DFT results

According to r2SCAN ΔSCF on r2SCAN+rVV10 geometries, a Cl atom (bonded to N of the surface) of reacted Cl2 (split into Cl (on Al) and Cl (on N)) on bare AlN(10-10) (coverage 1.08 per nm²) (remark: not checked against measurements; other products may be lower; less sure, as electrons probably drifted into a level that the hole pulls down) has a core-level Cl 2p3/2 binding-energy shift (relative to Cl bonded to Cl in gaseous Cl2) of -2.38 eV and a final-state (screening) part of the Cl 2p3/2 shift (relative to Cl bonded to Cl in gaseous Cl2) of -2.41 eV.